Calculated properties

vdW-DF3-opt2 run on AuCd4 [I4/mmm] finished: mean density of states in a window of roughly ±0.2 eV centred on E_F = 0.376 states/eV per atom
rev-vdW-DF2 run on SO2 [Aea2], at a pressure of 1 GPa finished: effective mass of electrons = 2.16 m_0